Relaxed structures from a DFT study of the etch step (*C)3CH + CF3(g) → (*C)3C• + CHF3(g) (CF3• taking H) on diamond(111), with one H on each top C atom

They can include metastable forms, forms that only their symmetry keeps from distorting, and reference structures, such as a clean host or a free molecule. Many lattices were held, and may come from another functional. Learned potentials proposed many of the starting structures, and made any amorphous part.

A slab (97 C, 3 F and 32 H atoms, net moment 1 μB), relaxed in r2SCAN+rVV10 with the first 48 atoms held:
132
Lattice="10.0616 0 0 -5.0308 8.7136 0 0 0 22.5" pbc="T T F"
H 1.258 0.726 6
H 3.773 0.726 6
H 6.288 0.726 6
H 8.804 0.726 6
H 0 2.905 6
H 2.515 2.905 6
H 5.031 2.905 6
H 7.546 2.905 6
H -1.258 5.083 6
H 1.258 5.083 6
H 3.773 5.083 6
H 6.288 5.083 6
H -2.515 7.261 6
H 0 7.261 6
H 2.515 7.261 6
H 5.031 7.261 6
C 1.258 0.726 7.101
C 3.773 0.726 7.101
C 6.288 0.726 7.101
C 8.804 0.726 7.101
C 0 2.905 7.101
C 2.515 2.905 7.101
C 5.031 2.905 7.101
C 7.546 2.905 7.101
C -1.258 5.083 7.101
C 1.258 5.083 7.101
C 3.773 5.083 7.101
C 6.288 5.083 7.101
C -2.515 7.261 7.101
C 0 7.261 7.101
C 2.515 7.261 7.101
C 5.031 7.261 7.101
C 0 0 7.615
C 2.515 0 7.615
C 5.031 0 7.615
C 7.546 0 7.615
C -1.258 2.178 7.615
C 1.258 2.178 7.615
C 3.773 2.178 7.615
C 6.288 2.178 7.615
C -2.515 4.357 7.615
C 0 4.357 7.615
C 2.515 4.357 7.615
C 5.031 4.357 7.615
C -3.773 6.535 7.615
C -1.258 6.535 7.615
C 1.258 6.535 7.615
C 3.773 6.535 7.615
C 0 0 9.154
C 2.515 0 9.154
C 5.031 0 9.154
C 7.546 0 9.154
C -1.258 2.178 9.154
C 1.258 2.178 9.154
C 3.773 2.178 9.154
C 6.288 2.178 9.154
C -2.515 4.357 9.154
C 0 4.357 9.154
C 2.515 4.357 9.154
C 5.031 4.357 9.154
C -3.773 6.535 9.154
C -1.258 6.535 9.154
C 1.258 6.535 9.154
C 3.773 6.535 9.154
C 0 1.452 9.666
C 2.515 1.452 9.666
C 5.031 1.452 9.666
C 7.546 1.452 9.666
C -1.258 3.631 9.666
C 1.258 3.631 9.665
C 3.773 3.631 9.666
C 6.288 3.631 9.666
C -2.515 5.809 9.666
C 0 5.809 9.665
C 2.515 5.809 9.665
C 5.031 5.809 9.666
C -3.773 7.988 9.667
C -1.258 7.988 9.667
C 1.258 7.987 9.666
C 3.773 7.987 9.667
C 0 1.452 11.214
C 2.515 1.452 11.213
C 5.031 1.452 11.214
C 7.546 1.452 11.213
C -1.258 3.631 11.213
C 1.257 3.631 11.212
C 3.773 3.631 11.213
C 6.288 3.631 11.213
C -2.515 5.809 11.214
C 0 5.809 11.212
C 2.515 5.809 11.213
C 5.031 5.809 11.213
C -3.773 7.988 11.214
C -1.258 7.988 11.214
C 1.258 7.987 11.214
C 3.773 7.987 11.214
C 1.258 0.726 11.701
C 3.773 0.726 11.702
C 6.288 0.726 11.701
C 8.804 0.726 11.701
C 0 2.905 11.701
C 2.515 2.905 11.7
C 5.031 2.905 11.701
C 7.546 2.904 11.7
C -1.258 5.083 11.701
C 1.257 5.083 11.697
C 3.773 5.083 11.699
C 6.288 5.083 11.701
C -2.515 7.261 11.701
C 0 7.261 11.701
C 2.515 7.261 11.702
C 5.031 7.261 11.702
H 1.257 0.728 12.808
H 3.773 0.728 12.808
H 6.288 0.727 12.807
H 8.804 0.726 12.807
H 0.001 2.906 12.807
H 2.515 2.905 12.807
H 5.03 2.906 12.808
H 7.545 2.904 12.806
H -1.257 5.083 12.807
H 1.258 5.084 12.804
H 3.772 5.083 12.806
H 6.289 5.083 12.808
H -2.515 7.261 12.807
H 0.001 7.26 12.808
H 2.515 7.26 12.808
H 5.031 7.261 12.808
C 2.328 4.667 15.123
F 1.15 4.195 15.497
F 2.487 5.919 15.521
F 3.309 3.898 15.567

A slab (97 C, 3 F and 32 H atoms, net moment 1 μB), relaxed in r2SCAN+rVV10 with the first 48 atoms held:
132
Lattice="10.0616 0 0 -5.0308 8.7136 0 0 0 22.5" pbc="T T F"
H 1.258 0.726 6
H 3.773 0.726 6
H 6.288 0.726 6
H 8.804 0.726 6
H 0 2.905 6
H 2.515 2.905 6
H 5.031 2.905 6
H 7.546 2.905 6
H -1.258 5.083 6
H 1.258 5.083 6
H 3.773 5.083 6
H 6.288 5.083 6
H -2.515 7.261 6
H 0 7.261 6
H 2.515 7.261 6
H 5.031 7.261 6
C 1.258 0.726 7.101
C 3.773 0.726 7.101
C 6.288 0.726 7.101
C 8.804 0.726 7.101
C 0 2.905 7.101
C 2.515 2.905 7.101
C 5.031 2.905 7.101
C 7.546 2.905 7.101
C -1.258 5.083 7.101
C 1.258 5.083 7.101
C 3.773 5.083 7.101
C 6.288 5.083 7.101
C -2.515 7.261 7.101
C 0 7.261 7.101
C 2.515 7.261 7.101
C 5.031 7.261 7.101
C 0 0 7.615
C 2.515 0 7.615
C 5.031 0 7.615
C 7.546 0 7.615
C -1.258 2.178 7.615
C 1.258 2.178 7.615
C 3.773 2.178 7.615
C 6.288 2.178 7.615
C -2.515 4.357 7.615
C 0 4.357 7.615
C 2.515 4.357 7.615
C 5.031 4.357 7.615
C -3.773 6.535 7.615
C -1.258 6.535 7.615
C 1.258 6.535 7.615
C 3.773 6.535 7.615
C 0 0 9.155
C 2.515 0 9.155
C 5.031 0 9.155
C 7.546 0 9.155
C -1.258 2.178 9.155
C 1.258 2.176 9.154
C 3.773 2.178 9.155
C 6.288 2.178 9.154
C -2.516 4.357 9.155
C -0.001 4.356 9.154
C 2.516 4.356 9.154
C 5.031 4.357 9.155
C -3.773 6.535 9.155
C -1.26 6.536 9.154
C 1.258 6.536 9.154
C 3.775 6.536 9.154
C 0 1.452 9.667
C 2.516 1.452 9.667
C 5.031 1.452 9.667
C 7.546 1.452 9.667
C -1.258 3.63 9.668
C 1.258 3.628 9.659
C 3.774 3.63 9.668
C 6.288 3.631 9.667
C -2.516 5.809 9.667
C -0.003 5.811 9.659
C 2.518 5.811 9.659
C 5.031 5.809 9.667
C -3.773 7.987 9.667
C -1.258 7.988 9.667
C 1.258 7.988 9.668
C 3.773 7.988 9.667
C 0 1.453 11.214
C 2.515 1.453 11.214
C 5.031 1.452 11.214
C 7.546 1.452 11.214
C -1.258 3.63 11.215
C 1.258 3.633 11.225
C 3.774 3.63 11.215
C 6.288 3.631 11.214
C -2.515 5.809 11.215
C 0.002 5.808 11.225
C 2.514 5.808 11.225
C 5.03 5.809 11.215
C -3.773 7.987 11.215
C -1.258 7.987 11.215
C 1.258 7.988 11.215
C 3.773 7.987 11.215
C 1.258 5.083 11.597
C 1.258 0.726 11.702
C 3.773 0.726 11.702
C 6.289 0.727 11.702
C 8.804 0.726 11.702
C -0.003 2.905 11.706
C 2.519 2.905 11.706
C 5.031 2.904 11.702
C 7.546 2.904 11.702
C -1.259 5.08 11.706
C 3.774 5.08 11.706
C 6.288 5.083 11.702
C -2.515 7.261 11.703
C 0.002 7.264 11.706
C 2.514 7.264 11.706
C 5.031 7.261 11.703
H 1.258 0.727 12.808
H 3.773 0.726 12.808
H 6.288 0.727 12.808
H 8.804 0.726 12.808
H -0.009 2.9 12.811
H 2.525 2.899 12.811
H 5.031 2.904 12.808
H 7.546 2.904 12.808
H -1.266 5.077 12.812
H 3.782 5.077 12.811
H 6.288 5.083 12.808
H -2.515 7.261 12.809
H 0 7.271 12.812
H 2.515 7.272 12.812
H 5.03 7.261 12.808
H 1.294 5.04 13.862
C 1.323 5.005 14.962
F 2.385 4.301 15.387
F 0.215 4.425 15.45
F 1.41 6.242 15.476

A slab (97 C, 3 F and 32 H atoms, net moment 1 μB), relaxed in r2SCAN+rVV10 with the first 48 atoms held:
132
Lattice="10.0616 0 0 -5.0308 8.7136 0 0 0 22.5" pbc="T T F"
H 1.258 0.726 6
H 3.773 0.726 6
H 6.288 0.726 6
H 8.804 0.726 6
H 0 2.905 6
H 2.515 2.905 6
H 5.031 2.905 6
H 7.546 2.905 6
H -1.258 5.083 6
H 1.258 5.083 6
H 3.773 5.083 6
H 6.288 5.083 6
H -2.515 7.261 6
H 0 7.261 6
H 2.515 7.261 6
H 5.031 7.261 6
C 1.258 0.726 7.101
C 3.773 0.726 7.101
C 6.288 0.726 7.101
C 8.804 0.726 7.101
C 0 2.905 7.101
C 2.515 2.905 7.101
C 5.031 2.905 7.101
C 7.546 2.905 7.101
C -1.258 5.083 7.101
C 1.258 5.083 7.101
C 3.773 5.083 7.101
C 6.288 5.083 7.101
C -2.515 7.261 7.101
C 0 7.261 7.101
C 2.515 7.261 7.101
C 5.031 7.261 7.101
C 0 0 7.615
C 2.515 0 7.615
C 5.031 0 7.615
C 7.546 0 7.615
C -1.258 2.178 7.615
C 1.258 2.178 7.615
C 3.773 2.178 7.615
C 6.288 2.178 7.615
C -2.515 4.357 7.615
C 0 4.357 7.615
C 2.515 4.357 7.615
C 5.031 4.357 7.615
C -3.773 6.535 7.615
C -1.258 6.535 7.615
C 1.258 6.535 7.615
C 3.773 6.535 7.615
C 0 0 9.154
C 2.515 0 9.154
C 5.031 0 9.154
C 7.546 0 9.154
C -1.258 2.178 9.154
C 1.258 2.178 9.154
C 3.773 2.178 9.154
C 6.288 2.178 9.154
C -2.515 4.357 9.154
C 0 4.357 9.154
C 2.515 4.357 9.154
C 5.031 4.357 9.154
C -3.773 6.535 9.154
C -1.258 6.535 9.154
C 1.258 6.535 9.154
C 3.773 6.535 9.154
C 0 1.452 9.667
C 2.516 1.452 9.667
C 5.031 1.452 9.666
C 7.546 1.452 9.666
C -1.258 3.631 9.666
C 1.258 3.631 9.666
C 3.773 3.631 9.666
C 6.288 3.631 9.666
C -2.515 5.809 9.666
C 0 5.809 9.665
C 2.516 5.809 9.665
C 5.031 5.809 9.666
C -3.773 7.987 9.667
C -1.258 7.987 9.666
C 1.258 7.988 9.666
C 3.773 7.988 9.666
C 0 1.452 11.214
C 2.516 1.452 11.214
C 5.031 1.452 11.214
C 7.546 1.452 11.214
C -1.258 3.631 11.214
C 1.258 3.63 11.213
C 3.773 3.631 11.214
C 6.288 3.631 11.214
C -2.516 5.809 11.214
C 0 5.809 11.212
C 2.516 5.809 11.213
C 5.031 5.809 11.214
C -3.773 7.987 11.214
C -1.258 7.987 11.214
C 1.258 7.988 11.213
C 3.773 7.988 11.214
C 1.258 0.726 11.701
C 3.773 0.726 11.701
C 6.289 0.726 11.701
C 8.804 0.726 11.701
C 0 2.905 11.701
C 2.516 2.905 11.701
C 5.031 2.905 11.701
C 7.546 2.904 11.701
C -1.258 5.083 11.701
C 1.258 5.083 11.697
C 3.773 5.083 11.701
C 6.288 5.083 11.701
C -2.515 7.261 11.701
C 0 7.261 11.7
C 2.515 7.261 11.699
C 5.031 7.261 11.702
H 1.258 0.726 12.808
H 3.775 0.726 12.808
H 6.289 0.725 12.808
H 8.804 0.726 12.808
H 0.001 2.905 12.808
H 2.515 2.906 12.808
H 5.031 2.905 12.808
H 7.545 2.904 12.807
H -1.256 5.083 12.807
H 1.259 5.087 12.805
H 3.772 5.083 12.808
H 6.288 5.083 12.807
H -2.516 7.261 12.807
H -0.001 7.261 12.807
H 2.516 7.261 12.806
H 5.031 7.261 12.808
C 1.338 6.123 15.149
F 0.193 5.592 15.545
F 1.413 7.399 15.492
F 2.367 5.443 15.626

A slab (97 C, 3 F and 32 H atoms, net moment 1 μB), relaxed in r2SCAN+rVV10 with the first 48 atoms held:
132
Lattice="10.0616 0 0 -5.0308 8.7136 0 0 0 22.5" pbc="T T F"
H 1.258 0.726 6
H 3.773 0.726 6
H 6.288 0.726 6
H 8.804 0.726 6
H 0 2.905 6
H 2.515 2.905 6
H 5.031 2.905 6
H 7.546 2.905 6
H -1.258 5.083 6
H 1.258 5.083 6
H 3.773 5.083 6
H 6.288 5.083 6
H -2.515 7.261 6
H 0 7.261 6
H 2.515 7.261 6
H 5.031 7.261 6
C 1.258 0.726 7.101
C 3.773 0.726 7.101
C 6.288 0.726 7.101
C 8.804 0.726 7.101
C 0 2.905 7.101
C 2.515 2.905 7.101
C 5.031 2.905 7.101
C 7.546 2.905 7.101
C -1.258 5.083 7.101
C 1.258 5.083 7.101
C 3.773 5.083 7.101
C 6.288 5.083 7.101
C -2.515 7.261 7.101
C 0 7.261 7.101
C 2.515 7.261 7.101
C 5.031 7.261 7.101
C 0 0 7.615
C 2.515 0 7.615
C 5.031 0 7.615
C 7.546 0 7.615
C -1.258 2.178 7.615
C 1.258 2.178 7.615
C 3.773 2.178 7.615
C 6.288 2.178 7.615
C -2.515 4.357 7.615
C 0 4.357 7.615
C 2.515 4.357 7.615
C 5.031 4.357 7.615
C -3.773 6.535 7.615
C -1.258 6.535 7.615
C 1.258 6.535 7.615
C 3.773 6.535 7.615
C 0 0 9.154
C 2.515 0 9.154
C 5.031 0 9.154
C 7.546 0 9.154
C -1.258 2.178 9.154
C 1.258 2.178 9.154
C 3.773 2.178 9.154
C 6.289 2.178 9.154
C -2.515 4.357 9.154
C 0 4.357 9.154
C 2.516 4.357 9.154
C 5.031 4.357 9.154
C -3.773 6.535 9.154
C -1.258 6.535 9.154
C 1.258 6.535 9.154
C 3.773 6.535 9.154
C 0 1.452 9.667
C 2.516 1.452 9.666
C 5.031 1.452 9.666
C 7.546 1.452 9.667
C -1.258 3.631 9.666
C 1.258 3.63 9.666
C 3.773 3.631 9.666
C 6.289 3.631 9.666
C -2.515 5.809 9.666
C 0 5.809 9.665
C 2.516 5.809 9.666
C 5.031 5.809 9.667
C -3.773 7.987 9.667
C -1.258 7.988 9.666
C 1.258 7.988 9.666
C 3.773 7.987 9.666
C 0 1.452 11.214
C 2.516 1.452 11.214
C 5.031 1.452 11.214
C 7.546 1.452 11.214
C -1.258 3.631 11.214
C 1.258 3.631 11.213
C 3.773 3.631 11.214
C 6.289 3.631 11.214
C -2.515 5.809 11.214
C 0 5.809 11.212
C 2.516 5.809 11.213
C 5.031 5.809 11.214
C -3.773 7.987 11.214
C -1.258 7.988 11.213
C 1.258 7.988 11.213
C 3.773 7.987 11.214
C 1.258 0.726 11.701
C 3.773 0.726 11.701
C 6.289 0.726 11.701
C 8.804 0.726 11.702
C 0 2.905 11.701
C 2.516 2.905 11.701
C 5.031 2.905 11.701
C 7.546 2.905 11.701
C -1.257 5.083 11.7
C 1.258 5.083 11.697
C 3.773 5.083 11.701
C 6.289 5.083 11.701
C -2.515 7.261 11.701
C 0 7.262 11.698
C 2.515 7.261 11.701
C 5.031 7.261 11.702
H 1.258 0.726 12.808
H 3.773 0.725 12.807
H 6.289 0.725 12.808
H 8.804 0.726 12.808
H 0.001 2.905 12.808
H 2.515 2.905 12.807
H 5.031 2.905 12.807
H 7.546 2.904 12.808
H -1.257 5.083 12.807
H 1.256 5.086 12.805
H 3.772 5.083 12.808
H 6.29 5.083 12.808
H -2.514 7.261 12.807
H 0 7.263 12.804
H 2.514 7.261 12.807
H 5.03 7.262 12.808
C 0.534 6.147 15.16
F -0.747 6.325 15.439
F 1.227 7.249 15.398
F 1.027 5.123 15.836

A slab (97 C, 3 F and 32 H atoms, net moment 1 μB), relaxed in r2SCAN+rVV10 with the first 48 atoms held:
132
Lattice="10.0616 0 0 -5.0308 8.7136 0 0 0 22.5" pbc="T T F"
H 1.258 0.726 6
H 3.773 0.726 6
H 6.288 0.726 6
H 8.804 0.726 6
H 0 2.905 6
H 2.515 2.905 6
H 5.031 2.905 6
H 7.546 2.905 6
H -1.258 5.083 6
H 1.258 5.083 6
H 3.773 5.083 6
H 6.288 5.083 6
H -2.515 7.261 6
H 0 7.261 6
H 2.515 7.261 6
H 5.031 7.261 6
C 1.258 0.726 7.101
C 3.773 0.726 7.101
C 6.288 0.726 7.101
C 8.804 0.726 7.101
C 0 2.905 7.101
C 2.515 2.905 7.101
C 5.031 2.905 7.101
C 7.546 2.905 7.101
C -1.258 5.083 7.101
C 1.258 5.083 7.101
C 3.773 5.083 7.101
C 6.288 5.083 7.101
C -2.515 7.261 7.101
C 0 7.261 7.101
C 2.515 7.261 7.101
C 5.031 7.261 7.101
C 0 0 7.615
C 2.515 0 7.615
C 5.031 0 7.615
C 7.546 0 7.615
C -1.258 2.178 7.615
C 1.258 2.178 7.615
C 3.773 2.178 7.615
C 6.288 2.178 7.615
C -2.515 4.357 7.615
C 0 4.357 7.615
C 2.515 4.357 7.615
C 5.031 4.357 7.615
C -3.773 6.535 7.615
C -1.258 6.535 7.615
C 1.258 6.535 7.615
C 3.773 6.535 7.615
C 0 0 9.154
C 2.515 0 9.154
C 5.031 0 9.154
C 7.546 0 9.154
C -1.258 2.178 9.154
C 1.258 2.178 9.154
C 3.773 2.178 9.154
C 6.288 2.178 9.154
C -2.515 4.357 9.154
C 0 4.357 9.154
C 2.516 4.357 9.154
C 5.031 4.357 9.154
C -3.773 6.535 9.154
C -1.258 6.535 9.154
C 1.258 6.535 9.154
C 3.773 6.535 9.154
C 0 1.452 9.667
C 2.515 1.452 9.667
C 5.031 1.452 9.667
C 7.546 1.452 9.666
C -1.258 3.631 9.666
C 1.258 3.631 9.666
C 3.773 3.631 9.666
C 6.288 3.631 9.666
C -2.516 5.809 9.666
C 0 5.809 9.665
C 2.515 5.809 9.665
C 5.031 5.809 9.666
C -3.773 7.987 9.666
C -1.258 7.988 9.666
C 1.258 7.988 9.666
C 3.773 7.988 9.666
C 0 1.452 11.214
C 2.515 1.452 11.214
C 5.031 1.452 11.214
C 7.546 1.452 11.214
C -1.258 3.631 11.213
C 1.258 3.631 11.213
C 3.773 3.631 11.214
C 6.289 3.631 11.214
C -2.516 5.809 11.213
C 0 5.809 11.213
C 2.516 5.809 11.212
C 5.031 5.809 11.214
C -3.773 7.987 11.214
C -1.258 7.987 11.213
C 1.258 7.988 11.213
C 3.773 7.988 11.214
C 1.258 0.726 11.701
C 3.773 0.726 11.701
C 6.288 0.726 11.701
C 8.804 0.726 11.701
C 0 2.905 11.701
C 2.515 2.905 11.701
C 5.031 2.904 11.701
C 7.546 2.905 11.701
C -1.258 5.083 11.698
C 1.258 5.083 11.698
C 3.773 5.083 11.7
C 6.289 5.083 11.701
C -2.515 7.261 11.701
C 0 7.261 11.698
C 2.515 7.261 11.7
C 5.031 7.261 11.701
H 1.258 0.726 12.808
H 3.773 0.724 12.808
H 6.288 0.725 12.808
H 8.804 0.726 12.807
H 0.001 2.906 12.808
H 2.514 2.905 12.807
H 5.031 2.904 12.808
H 7.547 2.905 12.808
H -1.257 5.085 12.806
H 1.26 5.082 12.805
H 3.771 5.083 12.807
H 6.289 5.083 12.807
H -2.515 7.26 12.808
H -0.001 7.26 12.806
H 2.514 7.261 12.807
H 5.031 7.261 12.808
C -0.03 5.785 15.116
F 0.427 4.577 15.405
F -1.255 5.953 15.584
F 0.786 6.721 15.573
